| Compound | Space group | System | Method | Remark | Result |
|---|---|---|---|---|---|
| HfSiO4 | I41/amd | vacancy of O, charge -1, spin 1/2, about Cs symmetry, nucleus: O with 1 Si at 1.59 Å and 2 Hf at 2.02 to 2.76 Å, 2.76 Å from the atom with the most spin | HSE06 hybrid DFT | this charge is never the stable one | smallest-magnitude principal value of the ¹⁷O hyperfine tensor -11.3 MHz; intermediate-magnitude principal value of the ¹⁷O hyperfine tensor -11.3 MHz; ¹⁷O principal hyperfine coupling constant (largest in magnitude) -16.4 MHz; core-polarisation term of the isotropic ¹⁷O HFCC 1.05 MHz |
| gaseous CoFCl2 | - | name: dichlorofluorocobalt | ωB97M-V//ωB97X-D3(BJ) | - | ΔE_relax (cation, neutral geometry → rearranged cation geometry) -1.06 eV; energy of the optimised anion relative to the vertically formed anion -0.39 eV |
| substitutional F on the O site in amorphous Ga-Zn-O (Ga:Zn = 1:2) | - | charge -1, as a fluoride ion, with two electrons trapped near it, with F bonded to Zn at 2.01 Å, Zn at 2.31 Å, Zn at 2.34 Å, Zn at 2.39 Å, Zn at 2.45 Å | r2SCAN meta-GGA | a learned potential made the glass; the ion has left its site, so it's more like an interstitial near a neutral vacancy | highest harmonic wavenumber of the defect with the host atoms frozen 367 cm^-1; net atomic charge of that F from Bader analysis -0.81 e |
| 4H-SiC | P63mc | Hf on C's site, 4H polytype, hexagonal (h) C site, charge +2, Hf relaxed off the site, like an interstitial beside a vacancy | r2SCAN meta-GGA | - | hafnium–carbon separation (2 closest C atoms neighbouring Hf or its initial position) 2.19 Å; k_stretch(Hf–C) for the 2 nearest C neighbouring Hf or its starting site 10.3 eV/Å²; minimum hafnium–silicon separation within the combined coordination environment of Hf and its starting site 2.30 Å; stretching constant k(Hf–Si) for the nearest Si among atoms neighboring Hf or its starting site 19.3 eV/Å²; d(Hf–Si) for the 2nd–3rd closest Si neighboring Hf or its starting site 2.40 Å; Hf–Si stretching force constant for the 2nd to 3rd nearest Si atoms among the neighbors of Hf and of its initial site 15.0 eV/Å² |
| an isolated pair of neutral C and W atoms | - | lowest electronic state found, spin-unrestricted | scalar-relativistic LDA | unlike r2SCAN's | excess of α over β electrons at an interatomic distance of 0.6 Å 0.00; excess of α over β electrons at an interatomic distance of 0.7 Å 0.00 |
| InGaZnO₄ (amorphous, quench rate = 270 K/ps) | - | O atom (bonded to 1 In and 3 Zn; 3.35 Å from the defect) at interstitial H (charge -1; as H on metal; nearest metals In at 1.9 Å, In at 1.9 Å, Zn at 2.9 Å, Ga at 3.1 Å and Zn at 3.7 Å) | r2SCAN meta-GGA | not checked against measurements; a learned potential made the glass; usually not the lowest form at this charge; without the cell's charged background, about 0.2 eV higher per unit of positive charge; with the core hole its sign may differ | O 1s XPS binding energy shift (initial-state approximation) referenced to the mean of all O sites in the defect-free film -0.14 eV; initial-state O 1s core-level shift (CLS) from the same atom's binding energy in the pristine structure -0.09 eV |
| one Pt atom on free-standing graphene with a single C vacancy, at 2% biaxial tension | - | - | r2SCAN+rVV10 | this method missed its lab check | binding strength at the deepest site, measured from the isolated atom (positive if bound) 8.02 eV; transition-state energy relative to the isolated atom, for passage through the sheet -5.75 eV; energy change on moving one Pt atom from the bulk to its most stable site -1.91 eV; E_TS for penetration vs. bulk Pt 0.36 eV; energy change from an adatom on the pristine sheet to the most stable site -6.13 eV; relative energy of the pass-through transition state (zero: adatom on pristine sheet) -3.86 eV |
| hydroxylated monoclinic HfO2(-111), with 2.3 terminal OH and 2.3 bridging OH per nm² | - | O atom (bonded to C, and to Hf of the surface; O-C 1.18 Å, O-surface Hf 2.43 Å) of intact adsorbed CoCp(CO)2, coverage 0.76 per nm² | r2SCAN ΔSCF on r2SCAN+rVV10 geometries | its lab check passed, but had no case like this; a bond of the surface opens | initial-state O 1s chemical shift referenced to the substrate signal 2.34 eV |